First-principles data

When Pd2Cu3In in P-62m is calculated with rSCAN (remark: doubtful: it includes the strain energy of another functional's geometry), the formation energy is -0.2 eV per atom.

We ran SevenNet-l3i5 (machine-learned potential) on NbZn2Mg in P4/mmm (remark: without LO-TO splitting) and found that its highest zone-center phonon frequency is 295 cm⁻¹.

When A15 V3Ga (biaxially strained by -3% in the (001) plane) is calculated with r2SCAN, the lowest optical phonon at the zone centre (negative if imaginary) is 56.01 cm⁻¹.

When Ga3P2As in C222 is calculated with HSE06, the theoretical band gap is 2.0 eV.

We ran MS2 on ZrAgGa2 in P4/mmm (under biaxial strain of +3% in the (001) plane, other dimensions fixed) and found that its density of states within about 0.2 eV of the Fermi level is 0.365 states/eV per atom and its mean Fermi velocity is 6.308 10⁵ m/s.

We ran HSE12s on TaIr2Ni in P4/mmm and found that its theoretical band gap is 0.0 eV.

When CdZn2SSe2 in Cm (uniaxially strained by +3% along [100], zero transverse strain) is calculated with Stillinger-Weber (force field), the energy relative to the unstrained cell is 7.842 meV/atom and the uniaxial stress, positive in tension is 3.541 GPa.

We ran MACE-MPA-0 (machine-learned potential) on MgGe4O9 in C2 and found that its volume is 12 Å³ per atom.

We ran PBEsol on HfCu2In in Fm-3m (remark: doubtful: two programs disagree under PBEsol) and found that its resistivity at 300 K is 13 μΩ cm.

We ran r2SCAN on Hg2Zn4S3Se3 in P3m1 and found that its lowest optical phonon at the zone centre (negative if imaginary) is 20.62 cm⁻¹.

When TiAuZn2 in F-43m is calculated with vdW-DF (remark: without LO-TO splitting), the highest zone-center phonon frequency is 212 cm⁻¹.

We ran r2SCAN on CaZnSn in P63mc (P = 0.5 GPa) and found that its lowest optical phonon at the zone centre (negative if imaginary) is 91.24 cm⁻¹.